Calculated properties

According to AMSET without the carriers' screening of phonons (r2SCAN's bands fitted to HSE06's, with spin-orbit coupling), Cd2ZnSe3 [No. 44] has an electron mobility at 900 K (AMSET) of 95 cm² V⁻¹ s⁻¹, a peak n-type thermoelectric power factor S²σ at 900 K from AMSET of 4.8 μW/(cm K²), an AMSET thermopower at n = 10¹⁹ cm⁻³ and T = 900 K of -189 μV K⁻¹, a maximum figure of merit zT under electron doping at 900 K using an assumed lattice thermal conductivity of 0.34, an AMSET-calculated n-type mobility at 900 K along the axis with the second-highest mobility of 96 cm² V⁻¹ s⁻¹ and a Fröhlich scattering rate for electrons in the pristine material at 900 K of 121.5 per ps. At the r²SCAN level, Zr3SnO8 [P-43m] shows a lattice contribution to the thermal conductivity at 300 K, maximized over direction (Boltzmann equation, r2SCAN functional) of 4.17 W/m·K. According to r²SCAN, LiCa3Sb [No. 63] has an incompressibility of 28 GPa. At the r2SCAN+rVV10 level, CuBCl4 [No. 112] shows a ρ of 2.86 g/cc, a ΔE vs. competing phases of 32 meV atom⁻¹ and an E_coh per atom of 3.58 eV atom⁻¹.